We ran r²SCAN on a (1 0 0)-oriented surface of CaNiO3 [I4/mcm] (d_slab = 10.1 Å) and found that its magnetic moment is 0.2 μ_B/atom.